compound; space group; system; theory; volume [Å³ per atom]
Ge4S2SeTe; R3m, #160; R3m chemical order, 20% hetero-pairs; DFT (r2SCAN); 23.4